When LaNi2In in Pmma (r2SCAN structure, axes b < a < c) is calculated with PBEsol + Boltzmann transport with a constant mean free path (remark: not checked against measurements), the transverse orbital magnetoresistance Δρ/ρ at Bλ = 100 T nm (averaged over three axes) is 2.3 %, the transverse orbital magnetoresistance Δρ/ρ at Bλ = 1000 T nm (averaged over three axes) is 54 %, the longitudinal orbital MR ratio [ρ(B) − ρ(0)]/ρ(0) at Bℓ = 100 T nm, three-axis mean is 1.1 % and the longitudinal orbital MR ratio [ρ(B) − ρ(0)]/ρ(0) at Bℓ = 1000 T nm, three-axis mean is 20 %.
We ran B2GP-PLYP-D3(BJ)//ωB97X-D3(BJ) on gaseous Mo(O2CH)3⁺ (triplet, cation of: tris(formato)molybdenum) (remark: the singlet is spin-contaminated, so the true gap is probably about twice this) and found that its singlet energy relative to the triplet (without ZPE) is 0.41 eV.
When the gas-phase ligand exchange Al(CH3)2Cl + AlH(CH3)2 → AlH(CH3)Cl + Al(CH3)3 is calculated with collision-limit rate theory on ωB97M-V//ωB97X-D3(BJ) (remark: not checked against measurements; no saddle was found, and the real rate may be far lower; the pair may be trapped as a complex), the log10 P_rxn per collision (upper limit, 100 °C, high-P limit) is -1.0, the log10 P_rxn per collision (upper limit, 200 °C, high-P limit) is -0.9, the log10 P_rxn per collision (upper limit, 300 °C, high-P limit) is -0.8 and the log10 P_rxn per collision (upper limit, 400 °C, high-P limit) is -0.7.
When a free-standing (011) film of 8 cation layers cut from polar orthorhombic (Pca21) ZrO2 (polar axis c, with 2 H2O taken up on each face and 1 × (H⁺ taken off on the positive face and H⁺ added on the negative face) per 38 Å² cell) is calculated with r²SCAN+rVV10 (remark: not checked against measurements), the interlayer relaxation between cation layers 7 and 8 relative to the bulk (numbered from the positive polar surface) is -4.6 %.